DFT results

Formula	Case	Theory	Remark	E_bind(F) w.r.t. F_i 8.9 Å into GaAs, positive if bound, EF = E_midgap of GaAs [eV]	Energy to release F into an interstitial site 8.9 Å into GaAs, Fermi level at the GaAs conduction-band minimum [eV]
an As dangling bond (backed by two Ga and one As) with added F near the interface of Al2O3 on As-terminated GaAs(001)	1.2 Å into the GaAs from interface 2, the lower As-terminated (001) face of GaAs against Al2O3	DFT-r2SCAN	one site in one model; the site was built around H, so may be tight; a lower structure may be missing; the passivant doesn't stay bonded at the defect; the defect moves or rebonds away from this site; its depth differs with its charge; not checked against measurements	1.42	1.42